DFT results

Compound & Symmetry & Method & Computed smallest direct gap [eV] \\
\hline
CsN$_3$ (cesium nitride) & Pnma & r²SCAN+rVV10 & 4.64 \\